## CaCO3 in P-1, (001) surface, 6.2 Å film
mBEEF results
E$_{vac}$ − E$_{CBM}$: 1.25 eV

## Cu$_2$CrSe$_4$, sheet
r²SCAN results
E$_{vac}$ − E$_{CBM}$: 4.86 eV

## CdHg$_2$SeO$_6$(100) surface in P$\bar{1}$, no. 2, 11.9 Å thick film
PBEsol results
E$_{vac}$ − E$_{CBM}$: 5.57 eV

## HgIn$_4$P$_4$S(11$\bar{2}$0) surface in R3m, no. 160, 4.2 Å thick film
LDA results
E$_{vac}$ − E$_{CBM}$: 3.61 eV

## CaZn2Bi2 in P-3m1, (10-11) surface, 10.4 Å film
LDA results
E$_{vac}$ − E$_{CBM}$: 3.98 eV

## SrV$_2$O$_6$(010) surface in C2/m, no. 12, 7.3 Å thick film
r2SCAN+D3(BJ) results
E$_{vac}$ − E$_{CBM}$: 3.61 eV

## ScIn$_4$N$_5$, (100) film, approximately 7 Å thick, {310} in cubic notation
r²SCAN results
E$_{vac}$ − E$_{CBM}$: 4.34 eV

## KNaC2 in Pnma, (010) surface, 5.4 Å film
r2SCAN+D3(BJ)-ATM results
E$_{vac}$ − E$_{CBM}$: 0.59 eV

## Ag$_2$SnSe$_3$(010) surface in Cmc2$_1$, no. 36, 11.0 Å thick film
HSEsol results
E$_{vac}$ − E$_{CBM}$: 4.63 eV

## ScHfTaO$_6$(100) surface in P4$_2$nm, no. 102, 4.8 Å thick film
HSE06 results
E$_{vac}$ − E$_{CBM}$: 3.21 eV

## Ag$_2$HgGeTe$_4$(100) surface in I$\bar{4}$2m, no. 121, 12.7 Å thick film
r²SCAN results
E$_{vac}$ − E$_{CBM}$: 4.80 eV

## In$_2$Al$_2$NP$_3$(11$\bar{2}$0) surface in P3m1, no. 156, 3.8 Å thick film
HSE06 results
E$_{vac}$ − E$_{CBM}$: 3.18 eV